Computed values

We ran r2SCAN+rVV10 on a free-standing (010) film of 4 cation layers cut from polar orthorhombic (Pca21) ZrO2 (polar axis c, with 2 × (O replaced by 2 F) on each face per 27 Å² cell) (remark: not checked against measurements; it may have no barrier to the lower form; only metastable) and found that its mean cation–anion bond length in cation layer 1 (numbered from the higher-vacuum-level side) is 2.096 Å, its mean cation–anion bond length in cation layer 2 (numbered from the higher-vacuum-level side) is 2.149 Å, its mean cation–anion bond length in cation layer 3 (numbered from the higher-vacuum-level side) is 2.146 Å and its mean cation–anion bond length in cation layer 4 (numbered from the higher-vacuum-level side) is 2.113 Å.